Calculated properties

crystal & space group & case & theory & remark & result \\
\hline
diamond cubic elemental silicon & - & Nb interstitial, charge 0, spin 1/2, about C3v symmetry, nucleus: Si with 4 Si at 2.35 to 2.36 Å, 6.09 Å from the atom with the most spin, mean of 6 alike & PBEsol on HSE06 geometries & sensitive to the k-mesh & net spin on the atom (in its Voronoi cell) 0.006 electrons \\
(111)-oriented polar orthorhombic HfO$_2$ (space group Pca2_1) between short-circuited (0001)-oriented ruthenium electrodes & - & 6 cation planes thick, hcp Ru strained to fit the film, abrupt single-domain model, polarization counted from cubic fluorite, at the interface that the polarization points toward & r2SCAN+rVV10 & not checked against measurements & areal density of contacts from the film's O to the electrode's Ru 6.7 per nm²; shortest length of contacts from the film's O to the electrode's Ru 2.05 Å; mean length of contacts from the film's O to the electrode's Ru 2.09 Å; areal density of contacts from the film's Hf to the electrode's Ru 31.2 per nm²; shortest length of contacts from the film's Hf to the electrode's Ru 2.96 Å; mean length of contacts from the film's Hf to the electrode's Ru 3.35 Å \\
beta-Si3N4 & P63/m & Ge on Si's site next to interstitial H, charge +1, C1 symmetry, local vibrational mode: the 4th highest of 4, mostly of atoms other than the defect's H, in a phonon gap & r2SCAN & its lab check passed, but had no case like this & harmonic wavenumber 780 cm-1; harmonic wavenumber (D in place of the defect's H) 766 cm-1; harmonic wavenumber (¹⁵N in place of ¹⁴N at an N 1.07 Å from the defect's H) 763 cm-1 \\
bare TiN(100) & - & tricarbonyl(trimethylenemethane)ruthenium adsorbed on a full inhibitor layer of hexanethiol (bound by HexSH → C6H13S* + ½ H2; 5.6 per nm²), 1.78 nm² cell & optB88-vdW//r2SCAN+rVV10 & not checked against measurements; its electronic state is in doubt & molecular adsorption energy (negative if bound) -0.41 eV \\
amorphous In-Ga-Zn oxide (In:Ga:Zn = 2:1:1) & - & O atom (of those within 4 Å) whose 1s level changes most at an O vacancy (charge 0) & LAK with a full core hole on r2SCAN geometries & such values missed their lab check; a learned potential made the glass; some sites may ionize in a larger cell; some sites include a lasting rearrangement of the glass & onset of the O K-edge absorption (where the cross-section reaches 0.25 Mb, with 1 eV broadening, calibrated to ZnO's measured peak, mean over 16 sites) 531.33 eV; onset of the O K-edge absorption (where the cross-section reaches 0.25 Mb, with 1 eV broadening, calibrated to ZnO's measured peak, lowest of 16 sites) 530.45 eV; onset of the O K-edge absorption (where the cross-section reaches 0.25 Mb, with 1 eV broadening, calibrated to ZnO's measured peak, highest of 16 sites) 532.01 eV; scatter (1σ) of the onset of the O K-edge absorption (over 16 sites) 0.39 eV; onset of the O K-edge absorption (where the cross-section reaches 0.25 Mb, with 1 eV broadening, calibrated to ZnO's measured peak, mean over the 3 sites where it's bonded to 2 In and 1 Ga) 531.62 eV; onset of the O K-edge absorption (where the cross-section reaches 0.25 Mb, with 1 eV broadening, calibrated to ZnO's measured peak, mean over the 4 sites where it's bonded to 2 In and 1 Zn) 530.91 eV \\
SiH$_3$(NiPr$_2$) on amorphous SiO$_2$ with 4.1 OH/nm² & - & coverage 0.69 per nm², reacted: split into SiC6H16N (on O) and H (on Si), 1 Si-H bond opened & r2SCAN+rVV10 & this method missed its lab check; one small patch, and a learned potential made the glass; the surface is metastable, as it has a lower form; other products may be lower & reactive adsorption energy from the gas (negative if exothermic) -1.67 eV \\
bare anatase TiO2(101) & - & ordered monolayer of the sulfonic acid C8H18O3S (R-SO3H → RSO3* + H*, R = octyl, H* on a surface anion), 5.17 molecules per nm², 2 per cell & rev-vdW-DF2 & this kind of calculation missed its lab check; such changes were mostly too negative & change in work function on coating (the step in the vacuum level, with no band bending) -0.91 eV \\
Ba$_2$Mg$_3$Si$_4$ & No. 12 & r²SCAN geometry, b < a < c setting & HSE06 + Boltzmann transport with a constant mean free path & the same calculation in r2SCAN missed its lab check; a component's sign depends on the scattering that is assumed & ordinary weak-field Hall coefficient at 295 K (negative if electron-like) (averaged over directions) 9.87 ×10⁻¹⁰ m³/C \\
electron-induced heterolytic cleavage HO$_2$ → OH⁺ + O⁻ in the gas phase & - & parent molecule: hydroperoxyl radical & B2GP-PLYP-D3(BJ)//ωB97X-D3(BJ) & not checked against measurements & thermochemical threshold energy at 0 K 14.19 eV \\
the gas-phase reaction SiH3OCH(CH3)2 → CH3CHCH2 + SiH3OH & - & - & CCSD(T)//PBE0-D3(BJ) & the same calculation in ωB97M-V missed its lab check on main-group barriers & activation enthalpy at 298 K (one step) 255.5 kJ/mol \\
reaction Ir(EtCp)(chd)* → Ir(cyclo[C(CHCH3)CHCHCHCH])(chd)* + H* on Ir(111) precovered with 7.4 O per nm² & - & 1.61 nm² cell, chd: 1,3-cyclohexadiene & optB88-vdW//rev-vdW-DF2 & the same calculation in rev-vdW-DF2 missed its lab check on clean surfaces' barriers; the barrier may be too high, as the path starts above the reactants' lowest state; any barrier to entering the layer is left out & energy of the transition state relative to the gas-phase reactant -0.26 eV \\
AlF$_3$* on Al/Co-terminated CoAl(110) & - & - & optB88-vdW//rev-vdW-DF2 & the same calculation in rev-vdW-DF2 missed its lab check & adsorption energy (negative if bound) -1.92 eV; formation energy (against Al(s), HF(g) and H2(g)) -5.99 eV \\
hydrolysis of the B-O bond in B(OH)F-OSi(OH)$_3$ (a borosilicate glass cluster model) by water in aqueous solution & - & in neat water with 3 additional explicit waters, associative route & DLPNO-CCSD(T)/CBS//B3LYP-D4 plus ωB97M-V/SMD solvation & this method missed its lab check; in ωB97M-V/SMD it lies below a neighboring minimum, so is no barrier from that side & Gibbs energy of the second transition state relative to the separated reactants (H transfer, 25 °C) 16.8 kJ/mol; Gibbs energy of the third transition state relative to the separated reactants (H transfer, 25 °C) 31.0 kJ/mol \\
gaseous CH3CH2C(O)CHCHCCH & - & 10 Pa in 100 Pa of N2 & unimolecular rate theory on ωB97M(2)//PBE0-D3(BJ) & the same calculation in ωB97M-V missed its lab check on main-group rates; faster routes may be missing & log10 of an upper bound on the total one-step unimolecular decomposition rate in s⁻¹ (100 °C) -24.9; log10 of an upper bound on the total one-step unimolecular decomposition rate in s⁻¹ (200 °C) -15.3; log10 of an upper bound on the total one-step unimolecular decomposition rate in s⁻¹ (300 °C) -9.0; log10 of an upper bound on the total one-step unimolecular decomposition rate in s⁻¹ (400 °C) -4.5; temperature at which an upper bound on the total one-step unimolecular decomposition rate reaches 0.01 s⁻¹ 475 °C \\
P21/c HfO$_2$ with 6.25% of the cations replaced by La, charge-balanced by O vacancies at 1.56% site concentration & - & in-plane cell vectors of the polar phase's (001) plane scaled by +2% biaxial strain, own orientation of lowest energy, one special quasi-random Hf$_{30}$La$_2$O$_{63}$ cell & LDA & not checked against measurements & mean static permittivity (at fixed strain) 18.3; static permittivity normal to the film (at fixed strain, with its long axis in the film's plane and its twofold axis in the film's plane) 20.9; mean optical permittivity 4.95; lowest principal static permittivity (at fixed strain) 15.4; middle principal static permittivity (at fixed strain) 18.4; highest principal static permittivity (at fixed strain) 20.9 \\
3C-carborundum & No. 216 & As interstitial & HSE06 & a lower state may be missing; the guest may have taken a host atom's site; this method missed its lab check on levels & zero phonon line (hole capture at charge +1) 1.17 eV; relaxation energy (hole capture at charge +1) 0.41 eV; mean phonon energy (hole capture at charge +1) 125 meV; lower bound on the Huang Rhys factor (hole capture at charge +1) 3.3; classical barrier to nonradiative capture (hole capture at charge +1) 0.36 eV; emission peak if radiative (hole capture at charge +1) 0.76 eV \\